| formula | space group | case | method | remark | frequency of resonant phonon scattering [THz] |
|---|---|---|---|---|---|
| 4H-carborundum | P6$_{3}$mc | Y-on-C substitution, 4H polytype, quasi-cubic (k) C site, charge +2, 1 unpaired electron, Y relaxed off the site | PBEsol (partly with r2SCAN force constants) + T-matrix | not checked against measurements; the defect's scattering is probably a little low; a weak resonance can come from the cell's size; leaves out scattering by the defect's spin or reorientation; from a small supercell, whose images affect the defect strongly | 2.6 |
| diamond cubic elemental silicon | Fd$\bar{3}$m | substitutional Se atom, charge +1, 1 unpaired electron | PBEsol (partly with r2SCAN force constants) + T-matrix | not checked against measurements; leaves out scattering by the defect's spin or reorientation; from a small supercell, whose images affect the defect strongly | 6.4 |
| zinc-blende GaAs | F-43m | Cr on Ga's site, charge -1, 4 unpaired electrons | HSE06 (partly with r2SCAN force constants) + T-matrix | not checked against measurements; the defect's scattering is probably a little low; a weak resonance can come from the cell's size; leaves out scattering by the defect's spin or reorientation; rough, as its electronic state depends on the k-points | 1.1 |
| w-aluminium nitride | - | Gd-on-Al substitution, neutral | PBEsol (partly with r2SCAN force constants) + T-matrix | not checked against measurements | 2.8 |
| cubic diamond (carbon) | - | substitutional Mo atom, neutral, 2 unpaired electrons | r2SCAN + T-matrix | not checked against measurements; leaves out scattering by the defect's spin or reorientation | 5.5 |
| beta-trisilicon tetranitride | - | Li interstitial defect, charge +1 | PBEsol (partly with r2SCAN force constants) + T-matrix | not checked against measurements; the defect's scattering is probably a little low; a weak resonance can come from the cell's size; this method makes the pure crystal's conductivity far too high; rough, as an atom is too loosely held to be harmonic | 2.9 |